DFT results

Crystal & System & Functional & Remark & Result \\
\hline
Si(001)-(2×1) with no spectator adsorbates around the reaction site & reaction SiH2* → Si* + H2(g) (elimination from an adsorbed fragment; the group's H leaves with one of its own H atoms) bridging neighbouring atoms of two dimers in one row (Si and Si), cell cross-section 2.36 nm² parallel to the surface & HSE06-D3(BJ)//r2SCAN+rVV10 & not checked against measurements; the reference surface relaxed to a lower form & reaction barrier 1.99 eV; reverse barrier from the adsorbed products 0.73 eV \\
otherwise hydrogen-covered germanium (001)-(2×1) surface & reaction Br* + H* → HBr(g) (recombinative desorption) at the two atoms of one dimer (Ge-Br and Ge-H), cell cross-section 2.56 nm² parallel to the surface & HSE06-D3(BJ)//r2SCAN+rVV10 & r2SCAN+rVV10 missed its lab check on barriers; the saddle may be that of another motion & reaction barrier 1.94 eV; reverse barrier from the adsorbed products 0.03 eV; overall reaction barrier, maximum energy rise from any state to a subsequent state, including product desorption 2.31 eV \\
amorphous SiO$_{2}$ with 4.1×10¹⁴ OH/cm² & reaction O-Si(OEt)3* + H2O → O-Si(OH)(OEt)2* + EtOH (co-reactant's ligand exchange; following O-H* + Si(OEt)4 → O-Si(OEt)3* + EtOH; the grafted Si is bonded to one O of the surface), cell cross-section 1.45 nm² parallel to the surface & ωB97M-V//r2SCAN+rVV10 & r2SCAN+rVV10 missed its lab check on barriers; a higher saddle may lie on the way; a lower path may exist; one patch of a glass that a learned potential made & E$_{a}$ (relative to the adsorbed state) 1.23 eV; transition-state energy relative to the separated reactants 0.76 eV; reverse barrier from the adsorbed products 0.75 eV \\
amorphous Al2O3 with 7.2 OH per nm² & reaction HfI4 → HfI3* + I*, 1.11 nm² cell & optB88-vdW//r2SCAN+rVV10 & r2SCAN+rVV10 missed its lab check on barriers; includes a surface proton's move; one patch of a glass that a learned potential made; other bonds change too; the slab has a lower form & activation energy E$_{a}$ referenced to the adsorbed state 0.22 eV \\
amorphous Si3N4 with 4.3 NH2 and 4.3 NH per nm² & reaction [C2H3O2]* + Hf(MeCp)2Me2 → Me* + [C2H3O2]Hf(MeCp)2Me (Hf(MeCp)2Me2 = dimethylbis(methylcyclopentadienyl)hafnium) at a full inhibitor layer of acetic acid (bound by AcOH + NH2* → C2H3O2* + NH3; 4.3 per nm²), less one molecule per cell,, 1.16 nm² cell & rev-vdW-DF2//r2SCAN+rVV10 & not checked against measurements; crowded by its periodic images; from a constrained structure, not a true saddle; its edge-sharing tetrahedra may be unusually reactive; one patch of a glass that a learned potential made; the slab has a lower form & activation energy E$_{a}$ referenced to the adsorbed state 1.70 eV \\
amorphous HfO2 with 6.7 OH per nm² & reaction benzotriazole → C6H4N3* + H* (by N-H scission), 1.19 nm² cell & optB88-vdW//r2SCAN+rVV10 & r2SCAN+rVV10 missed its lab check on barriers; one patch of a glass that a learned potential made & activation energy E$_{a}$ referenced to the adsorbed state 0.17 eV; transition-state energy relative to the separated reactants -1.45 eV \\
otherwise H-covered Si(001)-2×1, with its top three layers of Ge & reaction Cl* + H* → HCl(g) (recombinative desorption; both atoms leave one Ge atom) with both atoms from the first of two neighbouring top atoms that aren't dimerised (GeH-Cl and GeH-H), cell cross-section 2.36 nm² parallel to the surface & HSE06-D3(BJ)//r2SCAN+rVV10 & r2SCAN+rVV10 missed its lab check on barriers & reaction barrier 1.93 eV; reverse barrier from the adsorbed products 0.75 eV \\
bare W(110) & reaction HfCp(NMe2)3 → Hf(C5H5)(NMe2)2* + NMe2* (HfCp(NMe2)3 = (cyclopentadienyl)tris(dimethylamido)hafnium), 1.13 nm² cell & rev-vdW-DF2//r2SCAN+rVV10 & r2SCAN+rVV10 missed its lab check on barriers; crowded by its periodic images; the adsorbed molecule has a nearly broken bond & activation energy E$_{a}$ referenced to the adsorbed state 1.10 eV \\
F-covered TiN(111) with all sites of the next N plane occupied by F & reaction Mo(CO)6 → Mo(CO)5* + CO, cell footprint 0.93 nm² & r2SCAN+rVV10 & this method missed its lab check on barriers; the saddle may be that of another motion & activation energy E$_{a}$ referenced to the adsorbed state 1.59 eV; transition-state energy relative to the separated reactants 1.16 eV \\
otherwise H-covered 4H-SiC(000-1) with bilayer steps & reaction NH3(g) → NH2* + H* (dissociative adsorption) at two neighbouring atoms of a step's edge (bare Si and bare Si), 2.62 nm² cell & HSE06-D3(BJ)//r2SCAN+rVV10 & r2SCAN+rVV10 missed its lab check on barriers; a spin crossing wasn't calculated & E$_{a}$ (relative to the adsorbed state) 0.04 eV; reverse barrier 2.35 eV \\
Ir(111) whose terrace holds 3.9 F atoms per nm² & etch step *IrF3 + *F → IrF4(g) (the Ir is an adatom, and takes F from the terrace), simulation cell with a 1.02 nm² cross-section parallel to the surface & r2SCAN+rVV10 & not checked against measurements; a higher saddle may lie on the way; a structure isn't fully relaxed & activation energy E$_{a}$ 0.77 eV; reverse barrier from the adsorbed products 0.27 eV \\
Si(001)-(2×1) with no spectator adsorbates around the reaction site & reaction H* + H* → H2(g) (recombinative desorption) at the two atoms of one dimer (Si-H and Sn-H), cell cross-section 2.36 nm² parallel to the surface & HSE06-D3(BJ)//r2SCAN+rVV10 & r2SCAN+rVV10 missed its lab check on barriers; the surface rearranged as it relaxed & reaction barrier 1.59 eV; reverse barrier from the adsorbed products 0.46 eV \\
otherwise clean Si$_{0.25}$Ge$_{0.75}$(001)-2×1 with its in-plane lattice constant fixed to that of Si (strain −3.0%) & reaction H* + H* → H2(g) (recombinative desorption) at neighbouring atoms of two dimers in one row (Si-H and Si-H), cell cross-section 2.36 nm² parallel to the surface & r2SCAN+rVV10 & this method missed its lab check on barriers; a state with two lone dangling bonds may have a lower, spin-polarized form; one random arrangement of the alloy & reaction barrier 1.97 eV; reverse barrier from the adsorbed products 0.28 eV \\
otherwise clean Si0.75Ge0.25(001)-2×1, strained to the lattice of Si (−1.0%) & reaction H* + H* → H2(g) (recombinative desorption) at the two atoms of one dimer (Ge-H and Ge-H), 2.36 nm² cell & RPBE//r2SCAN+rVV10 & r2SCAN+rVV10 missed its lab check on barriers; a higher saddle may lie on the way; one random arrangement of the alloy; other bonds change too; the surface rearranged as it relaxed & reaction barrier 1.78 eV; reverse barrier from the adsorbed products 1.01 eV \\
a-AlN & reaction Al-N + NH3 → Al-NH2 + H-N of one molecule with one Al-N bond, for one 2.06 Å bond chosen for a low-energy transition state, attacked Al bonded to 5 N, leaving N bonded to 4 Al at 99°, 116° and 137° to that bond & PBE0-D3(BJ) on r2SCAN+rVV10 geometries & barely checked against measurements; a learned potential made the glass; other bonds change too; probably about 0.2 eV too low, to judge by coupled cluster on molecules; the search is unsure in glasses with a metal; includes the molecule's move from another atom, where it may react more easily; next to no barrier is left with zero-point energy & energy barrier relative to the most stable pre-reaction complex at the bond 0.06 eV \\
clean Cu(111) surface & reaction ethanedithiol → C2H5S2* + H* (by S-H scission; ethanedithiol = 1,2-ethanedithiol), cell footprint 0.88 nm² & rev-vdW-DF2//r2SCAN+rVV10 & r2SCAN+rVV10 missed its lab check on barriers & activation energy E$_{a}$ referenced to the adsorbed state 0.37 eV; transition-state energy relative to the separated reactants -0.57 eV \\
(2×2)-O/Ru(0001) with 1/4 ML of O at hcp sites & reaction HfCl4 → HfCl3* + Cl* (dissociative adsorption), cell cross-section 1.01 nm² parallel to the surface & rev-vdW-DF2//r2SCAN+rVV10 & r2SCAN+rVV10 missed its lab check on barriers & E$_{a}$ (relative to the adsorbed state) 0.28 eV; transition-state energy relative to the separated reactants -2.01 eV; reverse barrier 0.25 eV \\